Relaxed structures from a DFT study of these cases:
- a 2-atom Bi cluster on hydroxylated α-Al2O3(0001), with 15.3 bridging OH per nm²
- a single Bi adatom on hydroxylated α-Al2O3(0001), with 15.3 bridging OH per nm²
- a 3-atom Bi cluster on hydroxylated α-Al2O3(0001), with 15.3 bridging OH per nm²
- a 4-atom Bi cluster on hydroxylated α-Al2O3(0001), with 15.3 bridging OH per nm²
- a 5-atom Bi cluster on hydroxylated α-Al2O3(0001), with 15.3 bridging OH per nm²
- a 6-atom Bi cluster on hydroxylated α-Al2O3(0001), with 15.3 bridging OH per nm²

They can include metastable forms and reference structures, such as a clean host or a free molecule. Learned potentials proposed many of the starting structures, and made any amorphous part.

A slab (Al49Bi2H21O84), relaxed in r2SCAN+rVV10 with the first 35 atoms held:
156
Lattice="12.5758 0 0 -6.2879 10.891 0 0 0 26" pbc="T T F"
Al 0.001 0 2
Al 8.085 1.556 2
Al 3.594 3.112 2
Al -0.897 4.668 2
Al 7.187 6.224 2
Al 2.696 7.78 2
Al -1.796 9.336 2
O 11.002 0.59 2.137
O 1.299 1.069 2.137
O 3.871 1.453 2.137
O 6.511 2.146 2.137
O 9.383 2.625 2.137
O -0.621 3.009 2.137
O 2.019 3.702 2.137
O 4.892 4.181 2.137
O 7.464 4.565 2.137
O -2.472 5.258 2.137
O 0.401 5.737 2.137
O 2.972 6.121 2.137
O 5.612 6.814 2.137
O -4.091 7.293 2.137
O -1.519 7.677 2.137
O 1.121 8.369 2.137
O 3.994 8.848 2.137
O 6.565 9.233 2.137
O -3.37 9.925 2.137
O -0.498 10.404 2.137
O 2.074 10.788 2.137
Al 5.39 1.038 3.002
Al 0.899 2.594 3.002
Al 8.984 4.149 3.002
Al 4.492 5.705 3.002
Al 0.001 7.261 3.002
Al -4.49 8.817 3.002
Al 3.594 10.373 3.002
Al 2.696 0.519 3.28
Al 10.78 2.074 3.28
Al 6.289 3.631 3.281
Al 1.798 5.187 3.28
Al -2.695 6.743 3.28
Al 5.39 8.299 3.28
Al 0.899 9.855 3.281
O 4.277 0.066 4.279
O 6.789 0.559 4.278
O 9.597 0.933 4.279
O -0.216 1.622 4.28
O 2.297 2.116 4.277
O 5.107 2.488 4.279
O 7.869 3.177 4.281
O 10.381 3.672 4.28
O 0.615 4.045 4.279
O 3.377 4.732 4.28
O 5.89 5.227 4.277
O 8.701 5.599 4.28
O -1.115 6.288 4.281
O 1.398 6.782 4.279
O 4.207 7.156 4.278
O 6.969 7.845 4.278
O -3.092 8.338 4.276
O -0.284 8.711 4.279
O 2.478 9.4 4.28
O 4.991 9.895 4.278
O -4.776 10.268 4.277
Al -0.897 4.667 5.146
Al 7.187 6.223 5.15
Al 8.086 1.555 5.153
Al 3.596 3.11 5.151
Al 2.697 7.778 5.152
Al -1.796 9.335 5.151
Al -6.288 10.89 5.151
Al 5.388 1.037 5.612
Al 0.898 2.592 5.61
Al 8.979 4.151 5.613
Al 4.489 5.705 5.611
Al -0.003 7.264 5.609
Al -4.495 8.819 5.61
Al 3.59 10.373 5.612
O 8.36 0.122 6.465
O 11.185 0.477 6.468
O 1.111 0.964 6.465
O 3.869 1.677 6.463
O 6.695 2.033 6.469
O 9.198 2.522 6.468
O -0.624 3.232 6.459
O 2.205 3.589 6.465
O 4.706 4.075 6.466
O 7.462 4.788 6.464
O -2.287 5.147 6.48
O 0.213 5.633 6.469
O 2.97 6.345 6.463
O 5.794 6.7 6.466
O 8.293 7.186 6.456
O -1.522 7.894 6.464
O 1.304 8.256 6.469
O 3.806 8.743 6.465
O 6.562 9.457 6.461
O -3.185 9.817 6.458
O -0.684 10.296 6.466
Al 2.696 0.516 7.386
Al 10.779 2.071 7.385
Al 6.289 3.628 7.391
Al 1.805 5.185 7.384
Al -2.71 6.747 7.386
Al 5.391 8.296 7.387
Al 0.899 9.852 7.392
Al 12.553 0.018 7.723
Al 8.062 1.576 7.725
Al 3.573 3.13 7.723
Al -0.909 4.676 7.71
Al 7.162 6.241 7.72
Al 2.673 7.8 7.723
Al -1.819 9.355 7.721
O 6.936 0.441 8.609
O 9.605 1.107 8.57
O -0.422 1.543 8.624
O 2.446 1.999 8.608
H 0.339 2.149 8.643
O 5.113 2.654 8.568
O 7.66 3.096 8.63
O -2.028 3.562 8.624
O 0.63 4.207 8.557
O 3.171 4.653 8.627
O 6.04 5.109 8.61
O 8.706 5.78 8.578
O -1.289 6.22 8.63
O 1.547 6.665 8.61
H -0.548 6.857 8.598
O 4.213 7.322 8.567
O 6.762 7.764 8.622
O -2.96 8.227 8.568
H 7.517 8.378 8.643
O -0.279 8.871 8.565
O 2.271 9.32 8.628
O 5.141 9.777 8.609
O -4.769 10.436 8.565
O -2.221 10.874 8.626
H 4.82 0.598 8.654
H 8.408 3.716 8.667
H 3.926 5.266 8.653
H 3.025 9.934 8.655
H 7.316 0.157 9.443
H 2.837 1.711 9.436
H -1.608 3.235 9.425
H 6.432 4.834 9.442
H 1.942 6.377 9.437
H 5.536 9.492 9.437
H 9.764 1.364 9.478
H 5.28 2.91 9.475
H 0.823 4.416 9.471
H 8.813 6.085 9.484
H 4.381 7.578 9.474
H -2.716 8.02 9.478
H -0.133 9.106 9.482
H -4.597 10.674 9.475
Bi -1.321 5.919 11.332
Bi -3.132 7.585 12.322

A slab (Al49Bi2H21O84), relaxed in r2SCAN+rVV10 with the first 35 atoms held:
156
Lattice="12.5758 0 0 -6.2879 10.891 0 0 0 26" pbc="T T F"
Al 0.001 0 2
Al 8.085 1.556 2
Al 3.594 3.112 2
Al -0.897 4.668 2
Al 7.187 6.224 2
Al 2.696 7.78 2
Al -1.796 9.336 2
O 11.002 0.59 2.137
O 1.299 1.069 2.137
O 3.871 1.453 2.137
O 6.511 2.146 2.137
O 9.383 2.625 2.137
O -0.621 3.009 2.137
O 2.019 3.702 2.137
O 4.892 4.181 2.137
O 7.464 4.565 2.137
O -2.472 5.258 2.137
O 0.401 5.737 2.137
O 2.972 6.121 2.137
O 5.612 6.814 2.137
O -4.091 7.293 2.137
O -1.519 7.677 2.137
O 1.121 8.369 2.137
O 3.994 8.848 2.137
O 6.565 9.233 2.137
O -3.37 9.925 2.137
O -0.498 10.404 2.137
O 2.074 10.788 2.137
Al 5.39 1.038 3.002
Al 0.899 2.594 3.002
Al 8.984 4.149 3.002
Al 4.492 5.705 3.002
Al 0.001 7.261 3.002
Al -4.49 8.817 3.002
Al 3.594 10.373 3.002
Al 2.695 0.52 3.281
Al 10.78 2.075 3.281
Al 6.289 3.631 3.282
Al 1.797 5.187 3.281
Al -2.694 6.742 3.281
Al 5.391 8.298 3.282
Al 0.9 9.854 3.28
O 4.275 0.065 4.282
O 6.787 0.559 4.279
O 9.597 0.932 4.278
O -0.217 1.622 4.278
O 2.298 2.115 4.277
O 5.105 2.488 4.28
O 7.868 3.177 4.282
O 10.381 3.671 4.278
O 0.614 4.045 4.278
O 3.379 4.733 4.279
O 5.891 5.226 4.279
O 8.699 5.601 4.28
O -1.114 6.29 4.281
O 1.399 6.783 4.278
O 4.209 7.156 4.279
O 6.971 7.845 4.282
O -3.092 8.34 4.28
O -0.283 8.713 4.28
O 2.479 9.4 4.281
O 4.992 9.894 4.277
O -4.773 10.267 4.281
Al 0 -0.001 5.15
Al -1.794 9.334 5.146
Al 8.086 1.554 5.152
Al 3.592 3.112 5.151
Al -0.898 4.666 5.152
Al 7.188 6.222 5.153
Al 2.698 7.777 5.152
Al 5.387 1.04 5.61
Al 0.894 2.596 5.61
Al 8.979 4.149 5.613
Al 4.491 5.704 5.614
Al 0.001 7.259 5.611
Al -4.494 8.819 5.614
Al 3.591 10.372 5.612
O 8.36 0.121 6.464
O 11.184 0.476 6.466
O 1.106 0.962 6.455
O 3.867 1.669 6.467
O 6.694 2.033 6.47
O 9.196 2.519 6.467
O -0.624 3.233 6.462
O 2.206 3.594 6.458
O 4.707 4.072 6.467
O 7.462 4.789 6.466
O -2.289 5.145 6.468
O 0.213 5.631 6.466
O 2.971 6.343 6.464
O 5.798 6.701 6.469
O 8.3 7.19 6.469
O -1.523 7.899 6.46
O 1.307 8.257 6.465
O 3.808 8.742 6.467
O 6.563 9.455 6.464
O -3.184 9.816 6.481
O -0.685 10.3 6.471
Al 2.675 0.525 7.383
Al 10.781 2.072 7.388
Al 6.291 3.629 7.393
Al 1.798 5.183 7.387
Al -2.695 6.738 7.386
Al 5.392 8.296 7.392
Al 0.909 9.852 7.385
Al 12.551 0.017 7.722
Al 8.064 1.577 7.725
Al 3.572 3.131 7.723
Al -0.921 4.685 7.724
Al 7.164 6.244 7.727
Al 2.675 7.797 7.724
Al -1.805 9.341 7.708
O 4.106 0 8.633
O 6.937 0.442 8.611
H 4.846 0.638 8.592
O 9.604 1.097 8.568
O -0.424 1.541 8.622
O 2.427 2.005 8.565
H 0.33 2.155 8.643
O 5.112 2.647 8.568
O 7.662 3.097 8.63
O -2.047 3.554 8.609
O 0.621 4.212 8.566
O 3.169 4.65 8.629
O 6.038 5.109 8.609
O 8.708 5.775 8.571
O -1.32 6.212 8.625
O 1.547 6.666 8.609
H -0.559 6.816 8.642
O 4.215 7.321 8.569
O 6.763 7.765 8.63
O -2.926 8.232 8.625
O -0.266 8.873 8.557
O 2.273 9.319 8.628
O 5.141 9.777 8.612
O -4.765 10.445 8.572
H 8.416 3.71 8.656
H 3.922 5.265 8.656
H 7.511 8.384 8.665
H 3.028 9.933 8.655
H 7.323 0.157 9.443
H -1.658 3.272 9.441
H 6.415 4.828 9.446
H 1.934 6.381 9.44
H -2.514 7.906 9.43
H 5.53 9.505 9.447
H 9.776 1.345 9.476
H 2.639 1.8 9.484
H 5.258 2.885 9.484
H 0.795 4.441 9.478
H 8.868 6.027 9.48
H 4.385 7.572 9.477
H -0.067 9.069 9.472
H -4.645 10.724 9.487
Bi -2.17 10.635 11.293
Bi 2.09 1.147 12.287

A slab (Al49Bi2H21O84), relaxed in r2SCAN+rVV10 with the first 35 atoms held:
156
Lattice="12.5758 0 0 -6.2879 10.891 0 0 0 26" pbc="T T F"
Al 0.001 0 2
Al 8.085 1.556 2
Al 3.594 3.112 2
Al -0.897 4.668 2
Al 7.187 6.224 2
Al 2.696 7.78 2
Al -1.796 9.336 2
O 11.002 0.59 2.137
O 1.299 1.069 2.137
O 3.871 1.453 2.137
O 6.511 2.146 2.137
O 9.383 2.625 2.137
O -0.621 3.009 2.137
O 2.019 3.702 2.137
O 4.892 4.181 2.137
O 7.464 4.565 2.137
O -2.472 5.258 2.137
O 0.401 5.737 2.137
O 2.972 6.121 2.137
O 5.612 6.814 2.137
O -4.091 7.293 2.137
O -1.519 7.677 2.137
O 1.121 8.369 2.137
O 3.994 8.848 2.137
O 6.565 9.233 2.137
O -3.37 9.925 2.137
O -0.498 10.404 2.137
O 2.074 10.788 2.137
Al 5.39 1.038 3.002
Al 0.899 2.594 3.002
Al 8.984 4.149 3.002
Al 4.492 5.705 3.002
Al 0.001 7.261 3.002
Al -4.49 8.817 3.002
Al 3.594 10.373 3.002
Al 2.696 0.519 3.281
Al 10.78 2.074 3.281
Al 6.289 3.631 3.282
Al 1.798 5.187 3.281
Al -2.695 6.743 3.281
Al 5.39 8.299 3.281
Al 0.898 9.854 3.282
O 4.277 0.066 4.279
O 6.79 0.559 4.279
O 9.597 0.934 4.28
O -0.216 1.622 4.281
O 2.298 2.115 4.278
O 5.107 2.489 4.279
O 7.869 3.176 4.282
O 10.382 3.672 4.281
O 0.616 4.046 4.279
O 3.378 4.732 4.281
O 5.891 5.226 4.278
O 8.701 5.6 4.281
O -1.115 6.287 4.282
O 1.398 6.782 4.28
O 4.207 7.156 4.279
O 6.969 7.845 4.278
O -3.092 8.338 4.277
O -0.284 8.711 4.28
O 2.478 9.4 4.282
O 4.992 9.895 4.278
O -4.776 10.269 4.278
Al -0.896 4.667 5.147
Al 8.086 1.554 5.154
Al 3.597 3.11 5.153
Al 7.186 6.223 5.151
Al 2.696 7.778 5.154
Al -1.797 9.335 5.152
Al -6.287 10.889 5.153
Al 5.389 1.037 5.614
Al 0.899 2.592 5.611
Al 8.979 4.151 5.615
Al 4.49 5.704 5.612
Al -0.003 7.263 5.611
Al -4.495 8.82 5.61
Al 3.59 10.372 5.613
O 8.362 0.122 6.468
O 11.184 0.478 6.47
O 1.111 0.964 6.468
O 3.87 1.676 6.465
O 6.695 2.033 6.471
O 9.197 2.523 6.471
O -0.623 3.232 6.461
O 2.205 3.588 6.467
O 4.706 4.075 6.468
O 7.462 4.788 6.468
O -2.288 5.148 6.485
O 0.213 5.632 6.472
O 2.972 6.344 6.465
O 5.793 6.699 6.468
O 8.291 7.186 6.457
O -1.523 7.893 6.468
O 1.304 8.254 6.472
O 3.806 8.743 6.467
O 6.563 9.457 6.464
O -3.184 9.817 6.458
O -0.684 10.296 6.469
Al 2.696 0.516 7.388
Al 10.779 2.071 7.386
Al 6.29 3.628 7.393
Al 1.807 5.185 7.386
Al -2.715 6.749 7.387
Al 5.391 8.296 7.389
Al 0.901 9.852 7.395
Al 12.553 0.018 7.726
Al 8.062 1.575 7.729
Al 3.574 3.129 7.725
Al -0.906 4.673 7.709
Al 7.161 6.241 7.723
Al 2.675 7.8 7.727
Al -1.818 9.355 7.724
O 6.936 0.441 8.61
O 9.606 1.108 8.572
O -0.422 1.545 8.626
O 2.445 1.999 8.609
H 0.339 2.149 8.642
O 5.113 2.653 8.57
O 7.661 3.097 8.632
O -2.028 3.564 8.627
O 0.633 4.205 8.557
O 3.172 4.652 8.629
O 6.039 5.11 8.612
O 8.706 5.781 8.58
O -1.284 6.222 8.637
O 1.547 6.666 8.611
H -0.545 6.862 8.598
O 4.215 7.321 8.569
O 6.763 7.765 8.623
O -2.963 8.228 8.566
H 7.517 8.379 8.639
O -0.278 8.87 8.567
O 2.273 9.32 8.63
O 5.14 9.778 8.611
O -4.769 10.435 8.566
O -2.221 10.874 8.629
H 4.82 0.597 8.656
H 8.409 3.715 8.67
H 3.927 5.265 8.655
H 3.027 9.933 8.656
H 7.308 0.159 9.449
H 2.828 1.713 9.441
H -1.611 3.237 9.429
H 6.426 4.837 9.448
H 1.932 6.381 9.444
H 5.527 9.495 9.443
H 9.767 1.358 9.482
H 5.284 2.902 9.479
H 0.83 4.396 9.473
H 8.816 6.08 9.489
H 4.386 7.569 9.477
H -2.757 8.038 9.49
H -0.133 9.092 9.487
H -4.591 10.657 9.479
Bi -1.268 5.925 11.282
Bi -3.089 7.561 12.316

A slab (Al49Bi2H21O84), relaxed in PBEsol with the first 35 atoms held:
156
Lattice="12.5758 0 0 -6.2879 10.891 0 0 0 26" pbc="T T F"
Al 0.001 0 2
Al 8.085 1.556 2
Al 3.594 3.112 2
Al -0.897 4.668 2
Al 7.187 6.224 2
Al 2.696 7.78 2
Al -1.796 9.336 2
O 11.002 0.59 2.137
O 1.299 1.069 2.137
O 3.871 1.453 2.137
O 6.511 2.146 2.137
O 9.383 2.625 2.137
O -0.621 3.009 2.137
O 2.019 3.702 2.137
O 4.892 4.181 2.137
O 7.464 4.565 2.137
O -2.472 5.258 2.137
O 0.401 5.737 2.137
O 2.972 6.121 2.137
O 5.612 6.814 2.137
O -4.091 7.293 2.137
O -1.519 7.677 2.137
O 1.121 8.369 2.137
O 3.994 8.848 2.137
O 6.565 9.233 2.137
O -3.37 9.925 2.137
O -0.498 10.404 2.137
O 2.074 10.788 2.137
Al 5.39 1.038 3.002
Al 0.899 2.594 3.002
Al 8.984 4.149 3.002
Al 4.492 5.705 3.002
Al 0.001 7.261 3.002
Al -4.49 8.817 3.002
Al 3.594 10.373 3.002
Al 2.696 0.519 3.293
Al 10.78 2.074 3.293
Al 6.289 3.631 3.293
Al 1.798 5.187 3.292
Al -2.695 6.743 3.292
Al 5.39 8.298 3.293
Al 0.899 9.854 3.293
O 4.275 0.067 4.289
O 6.788 0.557 4.288
O 9.6 0.934 4.289
O -0.217 1.624 4.29
O 2.296 2.113 4.287
O 5.11 2.488 4.288
O 7.868 3.179 4.291
O 10.38 3.671 4.29
O 0.618 4.045 4.288
O 3.376 4.734 4.29
O 5.89 5.224 4.287
O 8.704 5.599 4.29
O -1.116 6.29 4.291
O 1.396 6.78 4.289
O 4.21 7.156 4.288
O 6.968 7.847 4.288
O -3.093 8.336 4.286
O -0.282 8.711 4.29
O 2.477 9.402 4.29
O 4.99 9.893 4.287
O -4.773 10.268 4.287
Al 8.086 1.554 5.166
Al 3.597 3.109 5.165
Al -0.896 4.667 5.159
Al 7.187 6.223 5.164
Al 2.697 7.778 5.165
Al -1.797 9.334 5.165
Al -6.287 10.889 5.164
Al 5.388 1.036 5.625
Al 0.899 2.591 5.622
Al 8.979 4.152 5.627
Al 4.489 5.704 5.623
Al -0.003 7.263 5.623
Al -4.495 8.819 5.622
Al 3.589 10.372 5.624
O 8.36 0.122 6.483
O 11.184 0.477 6.487
O 1.111 0.963 6.484
O 3.869 1.676 6.481
O 6.695 2.033 6.489
O 9.197 2.522 6.488
O -0.625 3.233 6.476
O 2.206 3.589 6.484
O 4.706 4.074 6.485
O 7.462 4.789 6.484
O -2.287 5.149 6.505
O 0.214 5.631 6.488
O 2.97 6.345 6.481
O 5.794 6.699 6.486
O 8.291 7.185 6.476
O -1.524 7.892 6.486
O 1.304 8.255 6.489
O 3.806 8.742 6.484
O 6.561 9.458 6.479
O -3.184 9.816 6.477
O -0.684 10.294 6.486
Al 2.696 0.515 7.407
Al 10.778 2.071 7.405
Al 6.289 3.628 7.412
Al 1.807 5.185 7.406
Al -2.716 6.75 7.411
Al 5.391 8.296 7.407
Al 0.9 9.852 7.413
Al -0.907 4.673 7.735
Al 12.551 0.019 7.751
Al 8.059 1.576 7.754
Al 3.572 3.13 7.751
Al 7.159 6.241 7.751
Al 2.673 7.801 7.752
Al -1.82 9.354 7.752
O 6.931 0.435 8.645
O 9.609 1.092 8.599
O 2.441 1.993 8.644
O 5.116 2.637 8.597
O 0.637 4.188 8.584
O 6.034 5.104 8.648
O 8.709 5.767 8.611
O 1.544 6.66 8.646
H -0.529 6.883 8.628
O 4.218 7.306 8.595
O -2.969 8.224 8.603
O -0.274 8.852 8.592
O 5.135 9.773 8.645
O -4.766 10.42 8.592
H 4.838 0.615 8.674
O -0.417 1.553 8.657
H 0.358 2.166 8.66
O 7.664 3.105 8.663
O -2.029 3.558 8.663
H 8.425 3.733 8.688
O 3.178 4.661 8.659
H 3.945 5.283 8.673
O -1.276 6.228 8.669
O 6.766 7.776 8.652
H 7.536 8.396 8.655
O 2.277 9.329 8.661
H 3.044 9.951 8.675
O -2.216 10.883 8.66
H 2.883 1.669 9.447
H -1.555 3.194 9.432
H 5.582 9.451 9.447
H 7.362 0.114 9.455
H 9.768 1.387 9.507
H 5.286 2.928 9.503
H 0.821 4.431 9.504
H 6.479 4.792 9.454
H 8.827 6.092 9.524
H 1.986 6.336 9.45
H 4.389 7.596 9.502
H -2.72 8.002 9.525
H -0.13 9.107 9.515
H -4.589 10.684 9.505
Bi -1.292 5.893 11.292
Bi -3.114 7.518 12.338

A slab (Al49Bi2H21O84), relaxed in rev-vdW-DF2 with the first 35 atoms held:
156
Lattice="12.5758 0 0 -6.2879 10.891 0 0 0 26" pbc="T T F"
Al 0.001 0 2
Al 8.085 1.556 2
Al 3.594 3.112 2
Al -0.897 4.668 2
Al 7.187 6.224 2
Al 2.696 7.78 2
Al -1.796 9.336 2
O 11.002 0.59 2.137
O 1.299 1.069 2.137
O 3.871 1.453 2.137
O 6.511 2.146 2.137
O 9.383 2.625 2.137
O -0.621 3.009 2.137
O 2.019 3.702 2.137
O 4.892 4.181 2.137
O 7.464 4.565 2.137
O -2.472 5.258 2.137
O 0.401 5.737 2.137
O 2.972 6.121 2.137
O 5.612 6.814 2.137
O -4.091 7.293 2.137
O -1.519 7.677 2.137
O 1.121 8.369 2.137
O 3.994 8.848 2.137
O 6.565 9.233 2.137
O -3.37 9.925 2.137
O -0.498 10.404 2.137
O 2.074 10.788 2.137
Al 5.39 1.038 3.002
Al 0.899 2.594 3.002
Al 8.984 4.149 3.002
Al 4.492 5.705 3.002
Al 0.001 7.261 3.002
Al -4.49 8.817 3.002
Al 3.594 10.373 3.002
Al 2.696 0.519 3.3
Al 10.78 2.074 3.301
Al 6.289 3.631 3.301
Al 1.798 5.187 3.3
Al -2.695 6.743 3.3
Al 5.39 8.299 3.301
Al 0.899 9.854 3.301
O 4.274 0.067 4.299
O 6.789 0.557 4.298
O 9.599 0.935 4.299
O -0.218 1.623 4.3
O 2.298 2.113 4.297
O 5.109 2.49 4.298
O 7.867 3.178 4.301
O 10.382 3.67 4.3
O 0.617 4.046 4.298
O 3.376 4.733 4.3
O 5.891 5.224 4.297
O 8.703 5.601 4.3
O -1.117 6.289 4.301
O 1.398 6.78 4.299
O 4.209 7.157 4.298
O 6.967 7.846 4.298
O -3.092 8.336 4.296
O -0.283 8.712 4.3
O 2.476 9.401 4.301
O 4.991 9.893 4.297
O -4.774 10.27 4.296
Al 8.086 1.554 5.181
Al 3.596 3.109 5.179
Al -0.896 4.667 5.173
Al 7.186 6.223 5.177
Al 2.697 7.778 5.18
Al -1.797 9.335 5.179
Al -6.287 10.889 5.179
Al 5.388 1.036 5.642
Al 0.899 2.592 5.639
Al 8.979 4.151 5.643
Al 4.489 5.704 5.64
Al -0.003 7.263 5.639
Al -4.495 8.82 5.638
Al 3.589 10.372 5.641
O 8.36 0.12 6.505
O 11.184 0.479 6.507
O 1.113 0.964 6.505
O 3.869 1.675 6.503
O 6.695 2.034 6.509
O 9.2 2.522 6.508
O -0.625 3.231 6.498
O 2.205 3.59 6.504
O 4.708 4.075 6.506
O 7.461 4.786 6.505
O -2.288 5.15 6.521
O 0.216 5.632 6.508
O 2.97 6.343 6.502
O 5.793 6.701 6.505
O 8.294 7.185 6.495
O -1.524 7.891 6.506
O 1.303 8.257 6.509
O 3.808 8.742 6.505
O 6.561 9.456 6.5
O -3.185 9.819 6.496
O -0.681 10.295 6.506
Al 2.697 0.515 7.435
Al 10.779 2.071 7.432
Al 6.29 3.628 7.439
Al 1.807 5.185 7.433
Al -2.714 6.748 7.435
Al 5.391 8.296 7.435
Al 0.901 9.852 7.441
Al 12.552 0.019 7.777
Al 8.061 1.576 7.78
Al 3.573 3.13 7.777
Al -0.908 4.675 7.76
Al 7.16 6.241 7.774
Al 2.674 7.801 7.778
Al -1.819 9.355 7.776
O 9.608 1.094 8.629
O 5.116 2.639 8.627
O 0.635 4.191 8.612
O 8.708 5.766 8.637
O 4.217 7.307 8.626
O -2.973 8.229 8.626
O -0.275 8.855 8.624
O -4.767 10.421 8.623
O 6.925 0.442 8.671
H 4.835 0.609 8.717
O -0.417 1.55 8.687
O 2.435 2 8.67
H 0.354 2.162 8.703
O 7.666 3.103 8.693
O -2.039 3.565 8.685
H 8.424 3.729 8.729
O 3.177 4.658 8.69
O 6.028 5.111 8.673
H 3.942 5.278 8.716
O -1.278 6.225 8.698
O 1.538 6.666 8.671
H -0.531 6.875 8.665
O 6.767 7.772 8.682
H 7.533 8.392 8.695
O 2.278 9.326 8.692
O 5.129 9.779 8.671
H 3.042 9.946 8.718
O -2.216 10.879 8.69
H 7.313 0.152 9.511
H 9.769 1.358 9.545
H 2.833 1.705 9.504
H 5.285 2.901 9.542
H -1.611 3.231 9.491
H 0.827 4.401 9.538
H 6.431 4.829 9.51
H 1.937 6.373 9.506
H 4.388 7.568 9.541
H 5.532 9.488 9.505
H -4.59 10.659 9.544
H 8.82 6.07 9.556
H -2.751 8.032 9.558
H -0.13 9.092 9.551
Bi -1.298 5.932 11.387
Bi -3.151 7.587 12.393

A slab (Al49Bi3H21O84, net moment 1 μB), relaxed in r2SCAN+rVV10 with the first 35 atoms held:
157
Lattice="12.5758 0 0 -6.2879 10.891 0 0 0 26" pbc="T T F"
Al 0.001 0 2
Al 8.085 1.556 2
Al 3.594 3.112 2
Al -0.897 4.668 2
Al 7.187 6.224 2
Al 2.696 7.78 2
Al -1.796 9.336 2
O 11.002 0.59 2.137
O 1.299 1.069 2.137
O 3.871 1.453 2.137
O 6.511 2.146 2.137
O 9.383 2.625 2.137
O -0.621 3.009 2.137
O 2.019 3.702 2.137
O 4.892 4.181 2.137
O 7.464 4.565 2.137
O -2.472 5.258 2.137
O 0.401 5.737 2.137
O 2.972 6.121 2.137
O 5.612 6.814 2.137
O -4.091 7.293 2.137
O -1.519 7.677 2.137
O 1.121 8.369 2.137
O 3.994 8.848 2.137
O 6.565 9.233 2.137
O -3.37 9.925 2.137
O -0.498 10.404 2.137
O 2.074 10.788 2.137
Al 5.39 1.038 3.002
Al 0.899 2.594 3.002
Al 8.984 4.149 3.002
Al 4.492 5.705 3.002
Al 0.001 7.261 3.002
Al -4.49 8.817 3.002
Al 3.594 10.373 3.002
Al 2.695 0.52 3.281
Al 10.78 2.075 3.281
Al 6.289 3.631 3.282
Al 1.798 5.187 3.281
Al -2.694 6.742 3.282
Al 5.39 8.298 3.282
Al 0.9 9.854 3.28
O 4.274 0.063 4.282
O 6.787 0.557 4.278
O 9.596 0.932 4.277
O -0.217 1.621 4.277
O 2.297 2.115 4.275
O 5.104 2.486 4.279
O 7.868 3.177 4.279
O 10.381 3.672 4.277
O 0.613 4.045 4.276
O 3.378 4.734 4.277
O 5.891 5.227 4.278
O 8.699 5.602 4.279
O -1.114 6.29 4.28
O 1.399 6.783 4.277
O 4.209 7.156 4.278
O 6.972 7.845 4.282
O -3.093 8.342 4.283
O -0.283 8.713 4.279
O 2.48 9.399 4.279
O 4.993 9.894 4.277
O -4.772 10.267 4.282
Al 0 0 5.149
Al 3.592 3.112 5.149
Al -1.793 9.334 5.144
Al 8.086 1.555 5.151
Al -0.898 4.666 5.151
Al 7.187 6.222 5.155
Al 2.699 7.777 5.152
Al 5.388 1.041 5.61
Al 0.894 2.598 5.609
Al 8.979 4.149 5.612
Al 4.491 5.704 5.613
Al 0.003 7.259 5.609
Al -4.494 8.819 5.615
Al 3.591 10.371 5.611
O 8.361 0.12 6.462
O 11.183 0.475 6.465
O 1.104 0.963 6.455
O 3.864 1.662 6.465
O 6.697 2.033 6.461
O 9.197 2.519 6.464
O -0.624 3.233 6.461
O 2.206 3.594 6.453
O 4.706 4.07 6.46
O 7.463 4.789 6.465
O -2.289 5.144 6.466
O 0.213 5.631 6.466
O 2.972 6.344 6.462
O 5.798 6.701 6.469
O 8.3 7.19 6.469
O -1.522 7.9 6.458
O 1.308 8.257 6.464
O 3.809 8.743 6.466
O 6.566 9.456 6.468
O -3.186 9.818 6.495
O -0.688 10.299 6.475
Al 2.67 0.53 7.383
Al 10.778 2.072 7.386
Al 6.29 3.627 7.393
Al 1.8 5.183 7.385
Al -2.697 6.736 7.381
Al 5.392 8.294 7.393
Al 0.913 9.853 7.386
Al 12.548 0.016 7.718
Al 8.064 1.577 7.721
Al 3.576 3.134 7.719
Al -0.92 4.684 7.723
Al 7.162 6.239 7.73
Al 2.677 7.796 7.723
Al -1.799 9.335 7.704
O 5.115 2.642 8.543
O 6.926 0.445 8.591
H 4.858 0.641 8.606
O 9.603 1.097 8.564
O -0.424 1.541 8.618
O 2.432 2.006 8.556
H 0.325 2.161 8.632
O 7.662 3.095 8.624
O -2.046 3.553 8.607
O 0.622 4.21 8.562
O 3.167 4.65 8.62
O 6.03 5.107 8.6
O 8.71 5.775 8.566
O -1.32 6.211 8.621
O 1.547 6.666 8.607
H -0.555 6.811 8.636
O 4.215 7.322 8.568
O 6.762 7.762 8.631
O -2.921 8.231 8.625
O -0.262 8.87 8.552
O 2.27 9.318 8.626
O 5.142 9.778 8.61
O -4.769 10.459 8.589
H 8.413 3.71 8.656
H 3.924 5.259 8.658
H 7.511 8.378 8.673
H 3.019 9.937 8.662
O -2.168 10.886 8.665
H -1.662 3.271 9.44
H 1.933 6.376 9.437
H -2.503 7.88 9.416
H 5.525 9.504 9.446
H 7.248 0.201 9.462
H 9.765 1.342 9.474
H 2.615 1.858 9.492
H 5.268 2.793 9.481
H 0.805 4.428 9.475
H 6.356 4.819 9.455
H 8.868 6.008 9.48
H 4.383 7.566 9.477
H -0.024 9.022 9.466
H -4.7 10.805 9.485
Bi -2.221 10.46 11.139
Bi 2.259 1.53 12.255
Bi 5.173 2.01 12.255
